Calculated properties

pristine W(110), reaction Ru(cymene)(chd) → RuC16H20* + H* + H* (in which further bonds part too; Ru(cymene)(chd) = (1,3-cyclohexadiene)(p-cymene)ruthenium), 1.13 nm² surface unit cell, gas-phase pressure of 10 Pa | transition-state theory on rev-vdW-DF2//r2SCAN+rVV10 (remark: this method missed its lab check on sticking probabilities; crowded by its periodic images; from a constrained structure, not a true saddle; the adsorbed molecule has a nearly broken bond; with estimated vibrations) | Arrhenius activation energy of the reaction from the adsorbed state (250 °C) 0.81 eV | log10 of the rate constant of the reaction from the adsorbed state in s⁻¹ (250 °C) 5.8
TiN(111), with a full layer of O in the places of the next N, and H on one O in three, carrying the product of Mo(CO)6 → Mo(CO)5* + CO, reaction Mo(CO)5* + H2 → Mo(CO)5(H2) (which leaves the surface), 0.93 nm² surface unit cell, gas-phase pressure of 10 Pa | transition-state theory on optB88-vdW//r2SCAN+rVV10 (remark: not checked against measurements; the precursor's own reaction is doubtful) | Arrhenius activation energy of the reaction from the adsorbed state (250 °C) 0.86 eV | log10 of the rate constant of the reaction from the adsorbed state in s⁻¹ (250 °C) 3.9 | log10 of the reverse rate constant in s⁻¹ (250 °C) 8.4 | log10 of the reaction probability per collision (250 °C) -8.8
amorphous Al₂O₃ surface with an OH density of 7.2 nm⁻², reaction O-H* + MoO2Cl2 → O-MoO2Cl* + HCl at a full inhibitor layer of butylamine (bound by BuNH2 + OH* → C4H10N* + H2O; 3.6 per nm²), 1.11 nm² surface unit cell, gas-phase pressure of 10 Pa | transition-state theory on ωB97M-V//r2SCAN+rVV10 (remark: not checked against measurements; an unconfirmed saddle; one patch of a glass that a learned potential made; the slab has a lower form; with estimated vibrations) | Arrhenius activation energy of the reaction from the adsorbed state (400 °C) 0.86 eV | log10 of the rate constant of the reaction from the adsorbed state in s⁻¹ (400 °C) 6.8 | log10 of the reverse rate constant in s⁻¹ (400 °C) 10.5 | log10 of the reaction probability per collision (400 °C) -3.4
amorphous TiO₂ surface with an OH density of 4.1 nm⁻², reaction O-[C6H11]* + Ru(EtCp)2 → O-Ru(EtCp)* + [C6H11]EtCp (Ru(EtCp)2 = bis(ethylcyclopentadienyl)ruthenium) at a full inhibitor layer of 3-hexyne (bound by hexyne + H* → C6H11*; 2.7 per nm²), 1.46 nm² surface unit cell, gas-phase pressure of 10 Pa | transition-state theory on r2SCAN+rVV10 (remark: not checked against measurements; a higher saddle may lie on the way; an unconfirmed saddle; one patch of a glass that a learned potential made; with estimated vibrations) | Arrhenius activation energy of the reaction from the adsorbed state (250 °C) 3.09 eV | log10 of the prefactor of the reaction from the adsorbed state in s⁻¹ (250 °C) 12.7 | log10 of the rate constant of the reaction from the adsorbed state in s⁻¹ (250 °C) -17.1 | log10 of the reverse rate constant in s⁻¹ (250 °C) -2.5 | log10 of the reaction probability per collision (250 °C) -29.8
pristine Ru(0001), reaction Ru(PhEt)(Et-chd) → Ru(PhEt)* + Et-chd* (Ru(PhEt)(Et-chd) = (1-ethyl-1,4-cyclohexadiene)(ethylbenzene)ruthenium) at a full inhibitor layer of butanethiol (bound by BuSH → C4H9S* + ½ H2; 5.7 per nm²), less one molecule per cell,, 1.57 nm² surface unit cell, gas-phase pressure of 10 Pa | transition-state theory on r2SCAN+rVV10 (remark: not checked against measurements; from a constrained structure, not a true saddle; with estimated vibrations) | Arrhenius activation energy of the reaction from the adsorbed state (250 °C) 4.98 eV | log10 of the prefactor of the reaction from the adsorbed state in s⁻¹ (250 °C) 15.0 | log10 of the rate constant of the reaction from the adsorbed state in s⁻¹ (250 °C) -33.0 | log10 of the reaction probability per collision (250 °C) -45.4
OH-terminated a-MoO₃ (4.1 OH/nm²) as a model for molybdenum native oxide, reaction RuO4 → RuO4 (which only trades O with the surface, and is left with no bond to it), 1.46 nm² surface unit cell, gas-phase pressure of 10 Pa | transition-state theory on r2SCAN+rVV10 (remark: this method missed its lab check on sticking probabilities; an upper limit; from a constrained structure, not a true saddle; one patch of a glass that a learned potential made; with estimated vibrations) | Arrhenius activation energy of the reaction from the adsorbed state (250 °C) 1.15 eV | log10 of the prefactor of the reaction from the adsorbed state in s⁻¹ (250 °C) 13.2 | log10 of the rate constant of the reaction from the adsorbed state in s⁻¹ (250 °C) 2.1 | log10 of the forward rate per site in s⁻¹, ignoring the reverse reaction (250 °C) -4.7
methylated amorphous SiO₂ as a model for SiOCH, with 2.8 Si–CH₃ nm⁻² and 1.4 OH nm⁻², reaction O-H* + Ru(tmm)(CO)3 → O-Ru(CO)3(tmm·H)* (Ru(tmm)(CO)3 = tricarbonyl(trimethylenemethane)ruthenium) at a full inhibitor layer of butyltrihydroxysilane (bound by Si(nBu)(OH)3 → SiC4H11O3* + H*; 2.8 per nm²), less one molecule per cell,, 1.45 nm² surface unit cell, gas-phase pressure of 10 Pa | transition-state theory on HSE06-D3(BJ)//r2SCAN+rVV10 (remark: not checked against measurements; a higher saddle may lie on the way; a surface atom is drawn up, over an unknown barrier; an unconfirmed saddle; one patch of a glass that a learned potential made; the slab may have a lower form; with estimated vibrations) | Arrhenius activation energy of the reaction from the adsorbed state (250 °C) 1.89 eV | log10 of the rate constant of the reaction from the adsorbed state in s⁻¹ (250 °C) -5.2 | log10 of the reverse rate constant in s⁻¹ (250 °C) 1.4 | log10 of the forward rate per site in s⁻¹, ignoring the reverse reaction (250 °C) -11.8
amorphous HfO₂ surface with an OH density of 6.7 nm⁻², reaction O-H* + Hf(MeCp)2Me(OMe) → O-Hf(MeCp)2(OMe)* + CH4 (Hf(MeCp)2Me(OMe) = methoxo(methyl)bis(methylcyclopentadienyl)hafnium) at a full inhibitor layer of (dimethylamino)trimethylsilane (bound by SiMe3(NMe2) + H* → SiC3H9* + C2H7N; 2.5 per nm²), less one molecule per cell,, 1.19 nm² surface unit cell, gas-phase pressure of 10 Pa | transition-state theory on optB88-vdW//r2SCAN+rVV10 (remark: not checked against measurements; a spectator ligand has slipped on or left its metal; an unconfirmed saddle; one patch of a glass that a learned potential made; with estimated vibrations) | Arrhenius activation energy of the reaction from the adsorbed state (250 °C) 1.42 eV | log10 of the rate constant of the reaction from the adsorbed state in s⁻¹ (250 °C) -3.2 | log10 of the reverse rate constant in s⁻¹ (250 °C) -4.2 | log10 of the reaction probability per collision (250 °C) -9.4